Computed values

r2SCAN meta-GGA predicts that the Pb–S antisite pair in PbS2 (lead(IV) sulfide) in I4/mcm (charge: 0) (remark: ends as another defect, in which an exchanged atom lies far from the site that it was given) has a close anti-site pair energy of 1.66 eV.
r2SCAN meta-GGA predicts that the B–Cu antisite pair in CuB2S4O16 in P-1 (charge: 0) (remark: ends as another defect, in which an exchanged atom lies far from the site that it was given) has a close anti-site pair energy of 3.41 eV.
r2SCAN meta-GGA gives the Al–Pd antisite pair in Y5PdAl4 in P4/mmm (charge: 0) a close anti-site pair energy of 0.31 eV.
r2SCAN meta-GGA predicts that the Ca–Cu antisite pair in Ca3CuIrO6 in C2/c (charge: 0) (remark: ends as another defect, in which an exchanged atom lies far from the site that it was given) has a close anti-site pair energy of 0.99 eV.